Calculated properties

Compound & Space group & System & Method & Remark & Magnetic moment [Bohr magnetons per atom] \\
\hline
Fe2Co & Fmmm & - & LDA & - & 2.30 \\
hexagonal LaNi$_4$Sc & P6/mmm, No. 191 & - & vdW-DF-cx & - & 0.10 \\
CuAcTeO$_{6}$(11-20) slab & P312 & 7.8 Å film & r²SCAN & - & 0.07 \\
tetragonal CoCu$_2$Zr & I4/mmm, No. 139 & (100)-oriented surface, 5.4 Å film & HSE & - & 0.21 \\
V2TiO5 & Cmcm & (001) surface, 9.7 Å film & r2SCAN+D3(BJ)-ATM & - & 0.50 \\
Al$_2$Ga$_2$Mn$_3$ & - & (100)-cut slab, about 8 Å thick (on the ordered crystal's own axes), with Sn for the outermost Al & LDA+SOC & - & 1.04 \\
tetragonal Fe$_5$ScTa$_4$ & P4/mmm, No. 123 & (110)-oriented surface, 8.6 Å film & HISS & - & 0.64 \\
Cr5NiS8 & P-1 & (100) surface, 10.1 Å film & vdW-DF-cx & not the ground state & 0.46 \\
tetragonal Al$_3$Co$_2$Cu & P4/mmm, No. 123 & (110)-oriented surface, 6.0 Å film & GGA-PBEsol & doubtful & 0.14 \\
orthorhombic O$_3$RhSm & Pnma, No. 62 & (100)-oriented surface, 8.6 Å film & GGA-PBEsol & - & 1.00 \\
trigonal BaIrO$_6$Sb & P312, No. 149 & (11$\bar{2}$0)-oriented surface, 8.0 Å film & BLYP & - & 0.07 \\
tetragonal CoIrNi$_2$ & P4/mmm, No. 123 & - & LDA & - & 0.80 \\